Computed values

compound & space group & system & functional & remark & result \\
\hline
wurtzite GaN & P63mc & P on N's site next to interstitial F, charge +3, C1 symmetry, local vibrational mode: the 4th highest of 5, mainly a stretch of Ga-F, in a phonon gap & r²SCAN & its lab check passed, but had no case like this; the structure may be metastable in r2SCAN & harmonic ¹⁴N → ¹⁵N isotope shift for an N atom 1.71 Å from the defect P atom -2.5 cm-1 \\
HfO$_{2}$ & Pca2$_{1}$ & N at the O position adjacent to N at the O position, charge +3, at a 3-fold site of O and a 4-fold site of O, C1 symmetry, local vibrational mode: the only one, mainly a stretch of N-N & r²SCAN & its lab check passed, but had no case like this & harmonic isotopic shift on replacing both ¹⁴N atoms of the defect with ¹⁵N -65.0 cm-1 \\
zircon-type O$_{4}$SiZr & - & H interstitial adjacent to Y at the Zr position, charge 0, C1 symmetry, local vibrational mode: the 3rd highest of 4, in a phonon gap & r²SCAN & its lab check passed, but had no case like this; the structure may be metastable in r2SCAN & ¹⁶O → ¹⁸O isotope shift of the harmonic frequency for an O atom 0.99 Å from the defect H atom -14.3 cm-1 \\
hexagonal GeO$_{2}$ & - & P at the Ge position adjacent to Al at the Ge position, charge 0, C1 symmetry, local vibrational mode: the 8th highest of 12, in a phonon gap & r²SCAN & its lab check passed, but had no case like this & ¹⁶O → ¹⁸O isotope shift of the harmonic frequency for an O atom 1.55 Å from the defect P atom -7.3 cm-1 \\
zinc-blende AsGa & F$\bar{4}$3m & O at the As position adjacent to B at the Ga position, charge +1, Cs symmetry, local vibrational mode: the 3rd highest of 4 & r²SCAN & the structure may be metastable in r2SCAN & Δω$_{harm}$ (¹⁶O → ¹⁸O at the defect O) -13.0 cm-1; ¹¹B→¹⁰B isotope shift of the harmonic frequency for the defect's B atom 9.6 cm-1 \\
zinc-blende GaP & - & O at the P position adjacent to Mg at the Ga position, charge -1, Cs symmetry, local vibrational mode: the 3rd highest of 3, in a phonon gap & r²SCAN & its lab check passed, but had no case like this & Δω$_{harm}$ (¹⁶O → ¹⁸O at the defect O) -0.8 cm-1; ²⁴Mg → ²⁶Mg isotope shift of the harmonic frequency (defect Mg atom substituted) -2.4 cm-1 \\
cubic In$_{2}$O$_{3}$ & - & Si at the In position adjacent to Ge at the In position, charge +2, C1 symmetry, local vibrational mode: the 3rd highest of 5 found about its light atoms & r²SCAN & its lab check passed, but had no case like this & ²⁸Si→³⁰Si isotope shift of the harmonic frequency for the defect's Si atom -11.0 cm-1; ¹⁶O → ¹⁸O isotope shift of the harmonic frequency for an O atom 1.70 Å from the defect Si atom -8.2 cm-1 \\
4H-CSi & - & Be at the Si position adjacent to B at the Si position, 4H polytype, charge -1, C1 symmetry, local vibrational mode: the highest of 3, mainly a stretch of C-B & r²SCAN & may lie within the host's longitudinal optical band & ¹¹B→¹⁰B isotope shift of the harmonic frequency for the defect's B atom 21.8 cm-1 \\
Cu2O & Pn-3m & Na on Cu's site next to interstitial H, charge +1, C1 symmetry, local vibrational mode: the 4th highest of 6, mostly of atoms other than the defect's H, in a phonon gap & r²SCAN & its lab check passed, but had no case like this; the structure may be metastable in r2SCAN & change in harmonic wavenumber upon deuteration at the defect's H site -13.8 cm-1; ratio of harmonic wavenumbers before and after replacing the H atom in the defect with deuterium 1.031; ¹⁶O → ¹⁸O isotope shift of the harmonic frequency for an O atom 0.98 Å from the defect H atom -17.8 cm-1 \\
C-type O$_{3}$Y$_{2}$ & - & H interstitial adjacent to a H interstitial, charge 0, C1 symmetry, local vibrational mode: the 5th highest of 6, a bend or wag of H across its bond to O & r²SCAN & the structure may be metastable in r2SCAN & isotope shift of the harmonic frequency on replacing both H atoms of the defect with D -247.9 cm-1; H/D wavenumber ratio in the harmonic approximation on deuteration of both of the defect's hydrogen atoms 1.365 \\
ordered Hf$_{0.5}$Zr$_{0.5}$O$_{2}$ & Pc & W at the Hf position adjacent to N at the O position, polar orthorhombic phase, Hf and Zr in alternate (001) planes, charge +3, at a 3-fold site of O, C1 symmetry, local vibrational mode: the 2nd highest of 2 & r²SCAN & its lab check passed, but had no case like this; the structure may be metastable in r2SCAN; may lie within the host's longitudinal optical band & Δω$_{harm}$ (¹⁴N → ¹⁵N at the defect N) -13.8 cm-1; ¹⁶O → ¹⁸O isotope shift of the harmonic frequency for an O atom 1.46 Å from the defect N atom -21.5 cm-1 \\
monoclinic ZrO2 & P21/c & La on Zr's site next to Si on Zr's site, charge -1, C1 symmetry, local vibrational mode: the 3rd highest of 3 & r²SCAN & its lab check passed, but had no case like this; may lie within the host's longitudinal optical band & ²⁸Si→³⁰Si isotope shift of the harmonic frequency for the defect's Si atom -7.8 cm-1 \\